First-principles data

## amorphous HfO2 with 6.7 F per nm², reaction Hf(MeCp)2Me(OMe) → Hf(MeCp)2(OMe)* + Me* (Hf(MeCp)2Me(OMe) = methoxo(methyl)bis(methylcyclopentadienyl)hafnium), 1.19 nm² cell
optB88-vdW//r2SCAN+rVV10 results
remark: not checked against measurements; one patch of a glass that a learned potential made; the slab has a lower form
reaction energy (from the separated reactants to the adsorbed products, with the surface annealed): -1.57 eV

## TiN(111) slab with NH groups filling all the positions that would continue the N sublattice, reaction Ru(tmm)(CO)3 → Ru(tmm)(CO)2* + CO (Ru(tmm)(CO)3 = tricarbonyl(trimethylenemethane)ruthenium), surface cell area 0.93 nm²
rev-vdW-DF2//r2SCAN+rVV10 results
remark: not checked against measurements; a product has no bond to the surface, and might desorb
reaction energy (from the separated reactants to the adsorbed products): 0.99 eV
reaction energy (from the separated reactants to the separated products): 1.17 eV
desorption energy of the gaseous product: 0.18 eV

## a-SiO2 with a surface OH coverage of 4.1 per nm², reaction O-H* + Cu(hfac)2 → O-Cu(hfac)* + Hhfac (Cu(hfac)2 = bis(hexafluoroacetylacetonato)copper) at a full inhibitor layer of (dimethylamino)trimethylsilane (bound by SiMe3(NMe2) + H* → SiC3H9* + C2H7N; 2.8 per nm²), less one molecule per cell,, surface cell area 1.45 nm²
rev-vdW-DF2//r2SCAN+rVV10 results
remark: not checked against measurements; one patch of a glass that a learned potential made; the slab has a lower form
reaction energy (from the separated reactants to the adsorbed products): 0.31 eV
reaction energy (from the separated reactants to the separated products): 0.78 eV